Crystal & Space group & System & Method & Remark & Result \\
\hline
gaseous RhOBr2⁻ & - & triplet, anion of: dibromooxorhodium & ωB97X-D3(BJ) & - & Hirshfeld atomic charge of Rh 0.25 e; Hirshfeld atomic charge of O -0.34 e; Hirshfeld partial charge on each bromine atom -0.45 e; Hirshfeld atomic spin population of rhodium 1.14; Hirshfeld atomic spin population of oxygen 0.74; Hirshfeld spin on each Br 0.06 \\
Br in place of one Nb atom 2.2 Å below the Nb(110) surface & - & - & BEEF-vdW on rescaled rev-vdW-DF2 geometries & the same calculation in rev-vdW-DF2 missed its lab check on pure metals & ΔE for host + HBr(g) → host with Br replacing one Nb + ½ H$_{2}$(g) + Nb(s) 2.41 eV; energy of segregation from the corresponding site 4.6 Å deep to this site (negative if favorable) 0.54 eV \\
Bi monomer on Ti(0001) & - & non-reacted adsorption configuration & RPBE & the same calculation in r2SCAN+rVV10 missed its lab check; the slab's magnetism may be an artefact & energy required to remove the adatom from the surface to vacuum as a free atom 3.60 eV \\
clean (100) surface of silicon with p(2×2) ordering of buckled dimers & - & Si atom (in CH3Cl2Si; bonded to C and 2 Cl, and to Si of the surface) of reacted SiMeCl3 (split into CH3Cl2Si (on Si) and Cl (on Si)), θ = 0.85 nm⁻² & PBEsol ΔSCF on r2SCAN+rVV10 geometries & its lab check passed, but had no case like this; other products may be lower & Si 2p3/2 binding energy (referenced to the vacuum level of the adsorbate-free surface, calibrated to one measured line) 106.51 eV; binding energy offset of the silicon 2p3/2 photoemission peak from the substrate's own peak 2.17 eV \\
gas-phase dissociation GeCl3(OMe)⁻ → GeCl3 + OCH3⁻ & - & - & ωB97M-V//ωB97X-D3(BJ) & not checked against measurements & dissociation energy (T = 0 K) 3.74 eV \\
gas-phase reaction SiHCl$_{3}$ + HI → SiHCl$_{2}$I + HCl & - & - & PW6B95-D3(BJ)//ωB97X-D3(BJ) & the same calculation in ωB97M-V missed its lab check on activation energies & ΔH‡ (298 K, singlet path, vs. separated reactants) 156.2 kJ/mol \\
pair of bare Pt(111) and, as its reference, amorphous HfO$_{2}$ with 6.7 OH/nm² & - & initial uptake of tetrakis(dimethylamido)hafnium after the inhibitor 3-hexyne (100 Pa; a full layer wherever it stays), p$_{precursor}$ = 10 Pa & transition-state theory on r2SCAN+rVV10 (no better than guessing on published processes) & this method missed its lab check on sticking probabilities; first steps on ideal surfaces, not a film's selectivity; one patch of a glass that a learned potential made; this approach missed its lab check on selectivity; uptake on Pt(111) is rough & log10 of the uptake rate ratio of Pt(111) to HfO$_{2}$ at 150 °C -16.9; log10 of the uptake rate ratio of Pt(111) to HfO$_{2}$ at 250 °C -15.6; log10 of the uptake rate ratio of Pt(111) to HfO$_{2}$ at 350 °C -14.7 \\
RuAl (ruthenium aluminide) & Pm$\bar{3}$m, #221 & Pt incorporated on the Ru sublattice (Pt$_{Ru}$) & r²SCAN & - & QTAIM atomic charge q(Pt) -2.30 e; Pt magnetic moment 0.0 Bohr magnetons; relaxation volume 1.0 Å^3; nearest Pt–Al separation 2.63 Å; nearest Pt–Ru separation 2.97 Å \\
BHI* on Mo(321) & - & - & rev-vdW-DF2 & - & minimum adsorbate–surface B–Mo distance 2.19 Å; minimum adsorbate–surface H–Mo distance 1.91 Å; minimum adsorbate–surface I–Mo distance 2.84 Å; boron–hydrogen bond length in the adsorbate 1.29 Å; boron–iodine bond length in the adsorbate 2.32 Å \\
a Ga dangling bond (backed by three N) near the interface of SiO2 on the polar faces of GaN & - & 0.7 Å into the GaN from interface 1, the Ga face, (0001), of GaN against SiO2, total charge +1, reaction: Ga-H + H on an anion → bare Ga + H2 & HISS & one path at one site in one model; an end point may not be fully relaxed; the end is hardly a minimum; not checked against measurements & backward barrier 0.00 eV; reaction energy ΔE$_{r}$ (E$_{FS}$ − E$_{IS}$) 0.64 eV \\
a free-standing (111) film of 5 cation layers cut from polar orthorhombic (Pca21) ZrO2 & - & polar axis c, with 3 H2O taken up on each face and 1 × (H⁺ taken off on the positive face and H⁺ added on the negative face) per 46 Å² cell & PBEsol on r2SCAN+rVV10 geometries & not checked against measurements; sensitive to the arrangement of H & ΔE$_{vac}$ (P+ surface minus P− surface) -0.43 eV \\
reaction IrCp(CO)2* → Ir(cyclo[CCHCHCHCH])(CO)2* + H* on Ir(211) & - & - & rev-vdW-DF2 & this method puts whole depositions too far uphill; a pose with a barely broken bond is lower & reaction energy for separately adsorbed reactants and products -0.75 eV \\
the aqueous equilibrium [Ru(H2O)6]³⁺ + C3H6NO3⁻ ⇌ [Ru(C3H6NO3)(H2O)4]²⁺ + 2 H2O & - & ligand, in any protonation state: L-serinate & LC-ωPBE-D3(BJ)/SMD//B3LYP-D4 with no outer waters & the same calculation in ωB97M-V/SMD missed its lab check; the method's mean absolute error on like measurements is 8.8 log units & log K for binding at 25 °C 31.5 \\
TiO$_{2}$ (anatase, 12 f.u.) with 2 of the Ti sites occupied by Sc and 1 of the O sites vacant & - & most stable configuration found, cell and ions fully relaxed, P1 symmetry, ideal anatase axes (a ≤ b), single-domain response at fixed strain, T = 0 K & DFT-LDA & the same calculation in r2SCAN+rVV10 missed its lab check; the cell is polar, so this may be a frozen ferroelectric's response & orientationally averaged static dielectric constant 32.7; static dielectric constant ε$_{0}$ in the a direction 35.4; static permittivity ε$_{b}$ 41.9; ε$_{c}$(0) 20.9 \\
amorphous Al2O3 between TiN(001) electrodes with 5.2 more O per nm² & - & O atom (bonded to 2 Al at 1.80 to 1.82 Å and 1 Ti at 1.91 Å; 2.5 Å from the defect's centre; 1.8 Å into the amorphous Al2O3 from the electrode's outer plane) at an O vacancy (1.9 Å into the amorphous Al2O3 from the electrode's outer plane) in a stack & r2SCAN ΔSCF & atoms' shifts narrowly missed their lab check; one small model of the interface; the stack has a lower, rebuilt form; the shift's zero is unsure by a few tenths of an eV & O 1s core-level shift (CLS) referenced to the average binding energy 3 to 5.5 Å from the metal in amorphous Al$_{2}$O$_{3}$ with the defect absent -0.20 eV \\
NiAl & Pm-3m & randomly placed interstitial H atoms, 2.8 per 100 lattice sites & GGA-PBEsol & - & rms displacement u$_{rms}$ of atoms from their lattice sites 0.04 Å; largest principal strain against the perfect crystal at equal volume (in any cell, uncertain by up to 2 points) 0.3 %; average interstitial–Ni coordination number 2 \\
tricarbonyl(2,3-dimethylbutadiene)ruthenium adsorbed on Ru(0001), with a quarter layer of O in hcp hollows (2×2) & - & intact molecule, surface coverage 0.99 nm^-2 & rev-vdW-DF2 & at best metastable, as a reacted form is lower in r2SCAN+rVV10 & minimum Ru_ads–Ru_surf bond length 2.73 Å \\
otherwise H-terminated Si(001)-(2×1) & - & reaction SiHCl3(g) → SiCl3* + H* (dissociative adsorption) at the two atoms of one dimer (bare Ge and bare Ge), in-plane supercell area 2.36 nm² & transition-state theory on HSE06-D3(BJ)//r2SCAN+rVV10 & r2SCAN+rVV10 missed its lab check on barriers & log10(rate/s⁻¹) per free site from the gas at 1 Torr, 400 °C 0.5; log10(rate/s⁻¹) per free site from the gas at 1 Torr, 600 °C 0.8; log10(rate/s⁻¹) per free site from the gas at 1 Torr, 800 °C 0.9; log10(rate/s⁻¹) per free site from the gas at 1 Torr, 1000 °C 1.1; log₁₀ of the first-order rate constant for reaction from the adsorbed state, in s⁻¹, at 400 °C 7.8; log₁₀ of the first-order rate constant for reaction from the adsorbed state, in s⁻¹, at 600 °C 8.7 \\
CaCuIn$_{2}$ & Cmcm, #63 & r2SCAN cell and atomic positions, with b > c > a & r2SCAN with spin–orbit coupling & - & ballistic-limit conductance per cross-sectional area, current crossing the (001) plane 0.344 ×10¹⁵ S/m²; ballistic-limit conductance per cross-sectional area, current crossing the (100) plane 0.418 ×10¹⁵ S/m²; ballistic-limit conductance per cross-sectional area, current crossing the (010) plane 0.331 ×10¹⁵ S/m²; ballistic-limit conductance per cross-sectional area, current crossing the (110) plane 0.418 ×10¹⁵ S/m²; ballistic-limit conductance per cross-sectional area, current crossing the (101) plane 0.409 ×10¹⁵ S/m²; ballistic-limit conductance per cross-sectional area, current crossing the (011) plane 0.360 ×10¹⁵ S/m² \\
amorphous InGaZnO4 (cooled at 270 K/ps) & - & In atom (bonded to 5 O at 2.04 to 2.24 Å) (the higher in coupling of 2 such), defect-free, quenched sample 3 & HSE06 on r2SCAN geometries & such values missed their lab check, which had only other elements; a learned potential made the glass & nuclear quadrupole interaction constant C_Q(¹¹⁵In) 377 MHz \\
aqueous F⁻ attack on cluster-modeled low-k organosilicate (SiF$_{3}$-CH$_{3}$) with Si-C bond rupture & - & 1 further explicit water, etchant at 1 mol/L, associative path & LC-ωPBE-D3(BJ)/SMD//B3LYP-D4 & this method missed its lab check; the vibrations don't confirm a saddle; with so few waters the separated reactants lie too high, so the etchant seems too reactive & Gibbs energy at 25 °C of the second transition state, where the silicon–oxygen bond forms, referenced to infinitely separated reactants -1.6 kJ/mol \\
bilayer of WSSe (S-W-Se from the bottom) in AbA CbC stacking & - & stacking notation starts at the bottom, capitals mark anions & HSE06-D3(BJ) on r2SCAN+rVV10 geometries & not checked against measurements; sensitive to the layer spacing, which this method didn't relax & relative energy with respect to AbA BaB stacking 29.32 meV per unit cell \\
the reaction SiBr2Cl2* → SiBrCl2* + Br* on Si-terminated Mo5Si3(110) & - & - & harmonic transition-state theory on r2SCAN+rVV10//rev-vdW-DF2 & the same calculation in rev-vdW-DF2 missed its lab check on barriers; DFT didn't follow the whole path & log10 k$_{fwd}$ (s⁻¹) at 200 °C 7.6; log10 k$_{fwd}$ (s⁻¹) at 300 °C 8.5; log10 k$_{fwd}$ (s⁻¹) at 400 °C 9.2; log10 of the reverse reaction rate per site in s⁻¹ at unit coverages and 300 °C -6.8; log10 γ at 300 °C, γ = reaction probability per gas-surface collision -4.4 \\
the gas-phase reaction Al(N(CH3)2)2Br → Al(N(CH3)2)Br + N(CH3)2 & - & - & CCSD(T)//PBE0-D3(BJ) & not checked against measurements & enthalpy change for the reaction at 298 K 382.3 kJ/mol \\
a shorted capacitor of polar (Pca21) Hf0.5Zr0.5O2 (001) between W(110) electrodes & - & 8 cation planes thick, ordered alloy, bcc W strained to fit the film, single domain, polarization counted from cubic fluorite, with Si in place of all the outermost cations at its top interface & r2SCAN+rVV10 & not checked against measurements; an interface reacted; such voltages were far off in lab checks, mostly with the wrong sign & internal bias voltage at zero displacement field (top minus bottom electron barrier height) -0.29 V \\
gas-phase reaction LaCp2Et → LaCp2 + Et & - & - & PBE0-D3(BJ) & not checked against measurements & bond dissociation enthalpy (BDE) at 298 K 243.1 kJ/mol; reaction entropy at 298 K and 1 bar 150 J/(mol K) \\
splitting of CH$_{3}$CO* into co-products CH$_{3}$* and CO* on the (111) face of nickel & - & - & harmonic transition-state theory on optB88-vdW//rev-vdW-DF2 & the same calculation in rev-vdW-DF2 missed its lab check on barriers & log10 k$_{fwd}$ (s⁻¹) at 200 °C 3.1; log10 k$_{fwd}$ (s⁻¹) at 300 °C 4.9; log10 k$_{fwd}$ (s⁻¹) at 400 °C 6.2; log10 of the reverse reaction rate per site in s⁻¹ at unit coverages and 300 °C -1.3 \\
amorphous In-Ga-Zn oxide (In:Ga:Zn = 4:1:1) & - & O atom (bonded to 1 In, 1 Ga and 1 Zn; 3.79 Å from the defect) at an O vacancy holding one H (charge +1; as H on metal; the missing O was bonded to 4 In; nearest metals In at 2.0 Å, In at 2.1 Å, In at 2.2 Å, In at 2.8 Å and In at 3.7 Å) & HSE06 on r2SCAN geometries & such values missed their lab check; a learned potential made the glass & ¹⁷O QCC (C_Q) 4.72 MHz \\
W(110) (clean surface) & - & reaction Ru(acac)2(CO)2 → C12H13O6Ru* + H* (by C-H scission; Ru(acac)2(CO)2 = bis(acetylacetonato)dicarbonylruthenium), in-plane cell area 1.48 nm² & r2SCAN+rVV10 & - & d$_{TS}$(C–H) of the bond cleaved in the reaction 1.43 Å; lower bound on the imaginary frequency of the transition state 1041 cm^-1 \\
magnesium aluminate spinel & Fd$\bar{3}$m, #227 & B in an interstitial position (B$_{i}$), using elemental reference phases for the atomic chemical potentials & r2SCAN with HSE06 band edges & a lower state may be missing; an unsure finite-size correction; not checked against measurements & formation energy for E$_{F}$ in the middle of the band gap 3.71 eV; favored charge state for the Fermi level at the gap center 3 e \\
Si$_{2}$N$_{2}$O (disilicon dinitride oxide) & Cmc2$_{1}$, #36 & Cu incorporated on the Si sublattice (Cu$_{Si}$), charge 0, spin 3/2, about C1 symmetry, nucleus: Si with 1 O at 1.61 Å and 3 N at 1.70 to 1.75 Å, 3.11 Å from the atom with the most spin & DD-PBE0 on HSE06 geometries & - & spin density integrated over the atom's Voronoi cell 0.005 electrons \\
c-indium(III) oxide & - & vacancy–Mg defect pair (V$_{In}$–Mg$_{In}$), charge 0, spin 1, on the In site with 6 O at a mean 2.18 Å and the In site with 6 O at a mean 2.19 Å, about C1 symmetry, nucleus: Mg with 5 O at 2.00 to 2.16 Å, part of the defect, 2.84 Å from the atom with the most spin & PBEsol on HSE06 geometries & - & ²⁵Mg quadrupolar coupling constant C$_{Q}$ 8.45 MHz; spin density integrated over the atom's Voronoi cell 0.003 electrons \\